First-principles data

compound, system, method, remark, result
aqueous cleavage of the Al-N bond of Al(OH)2(H2O)-NHAl(OH)2(H2O) (a cluster model of AlN) by H2O2 (keeping its O-O bond), "3 further explicit waters, etchant at 1 mol/L, a path on which the metal first binds the new group", r2SCAN-D4/SMD//B3LYP-D4, "this method missed its lab check; the metal has fewer neighbors than in many solids, so may react far more easily than its film; the metal may hold too few waters; ωB97M-V's barriers on metals are below measured ones; forms with a further bridge, which can be much lower, were left out", Gibbs energy of activation at 25 °C taken as the largest increase from the reactants or any preceding minimum 58.1 kJ mol⁻¹; log10(k_Eyring/s⁻¹) per bond at 25 °C with 1 mol/L etchant 2.6
Si–Ge bond cleavage in SiH(OH)2-GeH3 (a cluster model of SiGe) by F⁻ in aqueous solution, "3 further explicit waters, etchant at 1 mol/L, associative path", ωB97M-V/SMD//B3LYP-D4, this method missed its lab check; ωB97M-V's barriers for Ge and SiGe are far above those from measured etch rates, "Gibbs energy of activation at 25 °C taken as the largest increase from the reactants or any preceding minimum 39.2 kJ mol⁻¹; log10(k_Eyring/s⁻¹) per bond at 25 °C with 1 mol/L etchant 5.9; log10 k_Eyring (second order, per bond, k in L mol⁻¹ s⁻¹, dilute limit, 25 °C) 5.9"
aqueous cleavage of the Ge-Ge bond of GeH2(GeH3)-GeH3 (a cluster model of germanium) by HF with HCl, "3 further explicit waters, etchant at 1 mol/L, its parts already together, direct path with no adduct", ωB97M-V/SMD//B3LYP-D4, this method missed its lab check; ωB97M-V's barriers for Ge and SiGe are far above those from measured etch rates, "Gibbs energy of activation at 25 °C taken as the largest increase from the reactants or any preceding minimum 162.7 kJ mol⁻¹; log10 k (Eyring, per bond, k in s⁻¹, 25 °C, 1 M preassociated etchant) -15.7"
Si cluster model Si(SiH3)3-H undergoing Si-H oxidation by aqueous ClO⁻, "3 further explicit waters, etchant at 1 mol/L, an alternative to the lowest path found, one-step oxidation", ωB97M-V/SMD//B3LYP-D4, this method missed its lab check, Gibbs energy of activation at 25 °C taken as the largest increase from the reactants or any preceding minimum 103.7 kJ mol⁻¹
the aqueous cleavage of the Ga-P bond of Ga(OH)2(H2O)-PH2 (a cluster model of GaP) by OH⁻, "4 further explicit waters, etchant at 1 mol/L, hydrolysis", r2SCAN-D4/SMD//B3LYP-D4, "this method missed its lab check; the vibrations don't confirm a saddle; the metal has fewer neighbors than in many solids, so may react far more easily than its film; the metal may hold too few waters; ωB97M-V's barriers on metals are below measured ones", Gibbs energy of activation at 25 °C taken as the largest increase from the reactants or any preceding minimum 90.9 kJ mol⁻¹; log10(k_Eyring/s⁻¹) per bond at 25 °C with 1 mol/L etchant -3.1
Si-O bond-breaking reaction between H2O and Si(OH)F2-OH in liquid water, "3 further explicit waters, in pure water, associative path", LC-ωPBE-D3(BJ)/SMD//B3LYP-D4, this method missed its lab check; a lower path may exist, Gibbs energy of activation at 25 °C taken as the largest increase from the reactants or any preceding minimum 65.6 kJ mol⁻¹; log10 of the Eyring rate constant per bond (s⁻¹) in pure water at 25 °C 1.3
H3O⁺-mediated Si–O bond hydrolysis in Si(OSiH3)2(CH3)–OSiH3 (low-k SiCOH cluster model) in aqueous solution, "3 further explicit waters, etchant at 1 mol/L, associative path", DLPNO-CCSD(T)/CBS//B3LYP-D4 plus ωB97M-V/SMD solvation, "this method missed its lab check; probably too high, as the hydronium must stay beside the bond", Gibbs energy of activation at 25 °C taken as the largest increase from the reactants or any preceding minimum 105.0 kJ mol⁻¹; log10(k_Eyring/s⁻¹) per bond at 25 °C with 1 mol/L etchant -5.6
"aqueous Zr-O scission with H2O2 as the etching species (no O-O cleavage, ZrF3-OZr(OH)3 cluster for ZrO2)", "3 further explicit waters, etchant at 1 mol/L, a path on which the metal first binds the new group", ωB97M-V/C-PCM//B3LYP-D4, "this method missed its lab check; the metal has fewer neighbors than in many solids, so may react far more easily than its film; the metal may hold too few waters; ωB97M-V's barriers on metals are below measured ones; forms with a further bridge, which can be much lower, were left out", Gibbs energy of activation at 25 °C taken as the largest increase from the reactants or any preceding minimum 57.7 kJ mol⁻¹; log10(k_Eyring/s⁻¹) per bond at 25 °C with 1 mol/L etchant 2.7
"aqueous-phase rupture of the Ge–O linkage in Ge(OH)3-OSi(OH)3, a cluster mimicking the oxide on SiGe, by the HF2⁻ anion", "3 further explicit waters, etchant at 1 mol/L, associative path", PBE0-D3(BJ)/SMD//B3LYP-D4, this method missed its lab check, "effective activation Gibbs energy at 25 °C (maximum rise above the lowest preceding minimum, reactants and off-path minima included) 28.0 kJ mol⁻¹; log10(k_Eyring/s⁻¹) per bond at 25 °C with 1 mol/L etchant 7.9"
oxidation of the germanium model compound Ge(GeH3)2F–GeH3 at its Ge–Ge bond by the HO2⁻ anion in water, "3 further explicit waters, etchant at 1 mol/L, multistep oxidation", ωB97M-V/SMD//B3LYP-D4, this method missed its lab check; ωB97M-V's barriers for Ge and SiGe are far above those from measured etch rates, "Gibbs energy of activation at 25 °C taken as the largest increase from the reactants or any preceding minimum 85.7 kJ mol⁻¹; log10(k_Eyring/s⁻¹) per bond at 25 °C with 1 mol/L etchant -2.2; log10 k_Eyring (second order, per bond, k in L mol⁻¹ s⁻¹, dilute limit, 25 °C) -0.6"
aqueous cleavage of the Si-Ge bond of Si(OSiH3)(GeH3)2-GeH3 (a cluster model of SiGe under its native oxide) by F⁻, "3 further explicit waters, etchant at 1 mol/L, associative path", ωB97M-V/SMD//B3LYP-D4, this method missed its lab check; ωB97M-V's barriers for Ge and SiGe are far above those from measured etch rates, "Gibbs energy of activation at 25 °C taken as the largest increase from the reactants or any preceding minimum 64.5 kJ mol⁻¹; log10(k_Eyring/s⁻¹) per bond at 25 °C with 1 mol/L etchant 1.5; log10 k_Eyring (second order, per bond, k in L mol⁻¹ s⁻¹, dilute limit, 25 °C) 1.5"
the aqueous cleavage of the Ti-N bond of Ti(OOH)(OH)2-NHTi(OH)3 (a cluster model of titanium nitride in peroxide) by HF with H3O⁺, "3 further explicit waters, etchant at 1 mol/L, its parts already together, a path on which the metal first binds the new group", ωB97M-V/SMD//B3LYP-D4, "this method missed its lab check; rough, as its top isn't a saddle; the metal has fewer neighbors than in many solids, so may react far more easily than its film; the metal may hold too few waters; ωB97M-V's barriers on metals are below measured ones; forms with a further bridge, which can be much lower, were left out", "Gibbs energy of activation at 25 °C taken as the largest increase from the reactants or any preceding minimum 28.4 kJ mol⁻¹; log10 k (Eyring, per bond, k in s⁻¹, 25 °C, 1 M preassociated etchant) 7.8"
aqueous cleavage of the B-N bond of B(NH2)(OH)-NHB(NH2)2 (a cluster model of boron nitride) by OH⁻, "3 further explicit waters, etchant at 1 mol/L, associative path", r2SCAN-D4/SMD//B3LYP-D4, this method missed its lab check, Gibbs energy of activation at 25 °C taken as the largest increase from the reactants or any preceding minimum 78.5 kJ mol⁻¹; log10(k_Eyring/s⁻¹) per bond at 25 °C with 1 mol/L etchant -1.0
aqueous Ge-H scission on germanium (Ge(GeH3)3-H cluster) with F⁻ as the etching species, "3 further explicit waters, etchant at 1 mol/L, direct path with no adduct", ωB97M-V/SMD//B3LYP-D4, this method missed its lab check; ωB97M-V's barriers for Ge and SiGe are far above those from measured etch rates, "Gibbs energy of activation at 25 °C taken as the largest increase from the reactants or any preceding minimum 178.2 kJ mol⁻¹; log10(k_Eyring/s⁻¹) per bond at 25 °C with 1 mol/L etchant -18.4; log10 k_Eyring (second order, per bond, k in L mol⁻¹ s⁻¹, dilute limit, 25 °C) -18.4"
H3O⁺-mediated Si–C bond hydrolysis in Si(CH3)3–CH3 (low-k SiCOH cluster model) in aqueous solution, "3 further explicit waters, etchant at 1 mol/L, dissociative path", DLPNO-CCSD(T)/CBS//B3LYP-D4 plus ωB97M-V/SMD solvation, "this method missed its lab check; probably too high, as the hydronium must stay beside the bond", Gibbs energy of activation at 25 °C taken as the largest increase from the reactants or any preceding minimum 166.1 kJ mol⁻¹; log10(k_Eyring/s⁻¹) per bond at 25 °C with 1 mol/L etchant -16.3
the aqueous cleavage of the Si-N bond of Si(OH)3-NH2 (a cluster model of silicon nitride) by acid hydrolysis with H3O⁺, "3 further explicit waters, etchant at 1 mol/L, an alternative to the lowest path found, associative path", LC-ωPBE-D3(BJ)/SMD//B3LYP-D4, this method missed its lab check; ωB97M-V's Si-N barriers are far below those from measured etch rates, Gibbs energy of activation at 25 °C taken as the largest increase from the reactants or any preceding minimum 29.4 kJ mol⁻¹
hydrolytic cleavage of Ge–H by liquid water in the Ge(SiH3)2(OH)–H cluster representing SiGe, "3 further explicit waters, in pure water, direct path with no adduct", LC-ωPBE-D3(BJ)/SMD//B3LYP-D4, this method missed its lab check; ωB97M-V's barriers for Ge and SiGe are far above those from measured etch rates, Gibbs energy of activation at 25 °C taken as the largest increase from the reactants or any preceding minimum 165.8 kJ mol⁻¹; log10 of the Eyring rate constant per bond (s⁻¹) in pure water at 25 °C -16.3
"aqueous cleavage of the Si-C bond of Si(OH)3-CH2Cl (a cluster model of a low-k film, as made or after a plasma) by water", "3 further explicit waters, in pure water, associative path", PBE0-D3(BJ)/SMD//B3LYP-D4, this method missed its lab check, Gibbs energy of activation at 25 °C taken as the largest increase from the reactants or any preceding minimum 165.0 kJ mol⁻¹; log10 of the Eyring rate constant per bond (s⁻¹) in pure water at 25 °C -16.1
Si–H oxidation in SiH2(GeH3)–H (SiGe cluster model) by H2O2(aq), "3 further explicit waters, etchant at 1 mol/L, multistep oxidation", ωB97M-V/SMD//B3LYP-D4, this method missed its lab check, "Gibbs energy of activation at 25 °C taken as the largest increase from the reactants or any preceding minimum 140.3 kJ mol⁻¹; log10(k_Eyring/s⁻¹) per bond at 25 °C with 1 mol/L etchant -11.8; log10 k_Eyring (second order, per bond, k in L mol⁻¹ s⁻¹, dilute limit, 25 °C) -11.8"
splitting of SiCl(OH)2-Cl at the Si-Cl bond by F⁻ under aqueous conditions, "3 further explicit waters, etchant at 1 mol/L, associative path", LC-ωPBE-D3(BJ)/SMD//B3LYP-D4, this method missed its lab check, Gibbs energy of activation at 25 °C taken as the largest increase from the reactants or any preceding minimum 38.6 kJ mol⁻¹; log10(k_Eyring/s⁻¹) per bond at 25 °C with 1 mol/L etchant 6.0
Si–O bond cleavage in Si(OH)F2-OSiH3 (a cluster model of SiO2) by HF2⁻ in aqueous solution, "3 further explicit waters, etchant at 1 mol/L, an alternative to the lowest path found, associative path", DLPNO-CCSD(T)/CBS//B3LYP-D4 plus ωB97M-V/SMD solvation, this method missed its lab check, Gibbs energy of activation at 25 °C taken as the largest increase from the reactants or any preceding minimum 43.3 kJ mol⁻¹
"aqueous Si-O scission with H2O2 as the etching species (no O-O cleavage, Si(OSiH3)F2-OSiH3 cluster for SiO2)", "3 further explicit waters, etchant at 1 mol/L, associative path", LC-ωPBE-D3(BJ)/SMD//B3LYP-D4, this method missed its lab check, Gibbs energy of activation at 25 °C taken as the largest increase from the reactants or any preceding minimum 79.3 kJ mol⁻¹; log10(k_Eyring/s⁻¹) per bond at 25 °C with 1 mol/L etchant -1.1
H3PO4-assisted hydrolysis of the Si–O bond in Si(CH3)2(OH)-OSi(OH)3 (a low-k organosilicate cluster model) in aqueous solution, "3 further explicit waters, etchant at 1 mol/L, associative path", LC-ωPBE-D3(BJ)/SMD//B3LYP-D4, this method missed its lab check, Gibbs energy of activation at 25 °C taken as the largest increase from the reactants or any preceding minimum 104.6 kJ mol⁻¹; log10(k_Eyring/s⁻¹) per bond at 25 °C with 1 mol/L etchant -5.5
H2SO4-induced Si–O bond scission in Si(CH3)3–OSiH3 (low-k OSG cluster model) in water, "3 further explicit waters, etchant at 1 mol/L, its parts already together, direct path with no adduct", ωB97M-V/SMD//B3LYP-D4, this method missed its lab check, "Gibbs energy of activation at 25 °C taken as the largest increase from the reactants or any preceding minimum 88.1 kJ mol⁻¹; log10 k (Eyring, per bond, k in s⁻¹, 25 °C, 1 M preassociated etchant) -2.6"